First-principles data

* InGaZnO4 in the amorphous phase, O atom (bonded to 1 Ga and 3 Zn; 3.73 Å from the defect) at interstitial H (charge +1; as a hydroxyl; nearest metals Zn at 2.3 Å, Zn at 2.4 Å, Zn at 2.5 Å, In at 2.5 Å and In at 2.7 Å): HSE06 on r²SCAN geometries (remark: such values missed their lab check; a learned potential made the glass) electric quadrupole coupling constant C_Q of the O-17 nucleus -2.12 MHz
* HfBr4 adsorbed at the a-SiO2 surface with an F density of 4.1 per nm², undissociated, 0.69 molecules/nm²: HSE06-D3//r²SCAN+rVV10 (remark: not checked against measurements; one small patch, and a learned potential made the glass; the surface is metastable, as it has a lower form) adsorption energy E_ads (negative = exothermic) -0.79 eV